Calculated properties

formula & case & method & remark & core-level Hf 4f7/2 binding energy (from the vacuum level of the adsorbate-free surface, calibrated to one measured line) [eV] \\
\hline
SiO$_{2}$(101) (α-cristobalite, single SiOH: 4.9 nm⁻²) & Hf atom (in C6H17HfN2O; bonded to O and 2 N, and to 2 O of the surface) of the adsorbed product of the step O-Hf(NEtMe)3* + H2O → O-Hf(NEtMe)2(OH)* + HNEtMe (earlier: Hf(NEtMe)4 binds at O-H and loses NEtMe as HNEtMe), coverage 0.61 × 10¹⁴ cm⁻² & PBEsol ΔSCF on r2SCAN+rVV10 geometries & its lab check passed, but had no case like this; its calibration, in a metal, may not carry over; the product may have lower forms; less sure for a transition metal in a compound & 20.83 \\
hydroxylated m-HfO$_{2}$(-111) with terminal and bridging OH coverages of 2.3 and 2.3 nm⁻² & surface Hf atom (bonded to 6 O, and to C of the adsorbate; 1.9 Å below the adsorbate-free surface's top heavy atom) beside intact adsorbed CO, coverage 0.76 × 10¹⁴ cm⁻² & HSE06 ΔSCF on r2SCAN+rVV10 geometries & its lab check passed, but had no case like this; its calibration, in a metal, may not carry over; less sure for a transition metal in a compound & 21.16 \\